Computed values

Within r²SCAN, an O atom (bonded to 1 Ga and 2 Zn at 1.85 to 1.91 Å) in reduced-density amorphous InGaZnO4 (ρ = 5.53 g cm⁻³) (defect-free quenched configuration #8) (remark: such values missed their lab check; a learned potential made the glass; the sign means little, as η is near 1) is found to have a ¹⁷O quadrupole coupling constant (C_Q) of 5.18 MHz and a quadrupole asymmetry parameter η of 0.96.